NiPd2O4 [Cmmm]; RPA@r2SCAN (remark: doubtful: the cell and its end members may not have kept one structure); formation energy referenced to the Cmmm phases of Ni3O4 and Pd3O4: 3.268 meV/atom